1. a free-standing (111) film of 3 cation layers cut from monoclinic (P21/c) HfO2, in-plane lattice relaxed, with areas as cut, bare: r2SCAN+rVV10 (remark: not checked against measurements) interlayer separation Δz between cation planes 1 and 2 (plane 1 at the surface, two-face average) 2.852 angstrom
2. free-standing ZrO₂ slab (parent phase: antipolar orthorhombic Pbca, orientation: (010), cation layers: 6), clean slab, indexed to a 10.1 × 5.3 × 5.1 Å bulk cell: r2SCAN+rVV10 (remark: not checked against measurements) interlayer separation Δz between cation planes 1 and 2 (plane 1 at the surface, two-face average) 2.521 angstrom, interlayer separation Δz between cation planes 2 and 3 (plane 1 at the surface, two-face average) 2.643 angstrom, interlayer separation Δz between cation planes 3 and 4 (plane 1 at the surface, two-face average) 2.639 angstrom
3. unsupported (110) nanosheet comprising 16 cationic layers of m-Hf₀.₅Zr₀.₅O₂ (P21/c), clean surfaces, Hf and Zr occupying alternate lattice planes: r2SCAN+rVV10 (remark: not checked against measurements) cation interlayer distance d_1,2, counted from the higher-vacuum-level face 1.263 angstrom, cation interlayer distance d_2,3, counted from the higher-vacuum-level face 2.262 angstrom, cation interlayer distance d_3,4, counted from the higher-vacuum-level face 1.448 angstrom, cation interlayer distance d_4,5, counted from the higher-vacuum-level face 2.143 angstrom, cation interlayer distance d_5,6, counted from the higher-vacuum-level face 1.498 angstrom, cation interlayer distance d_6,7, counted from the higher-vacuum-level face 2.118 angstrom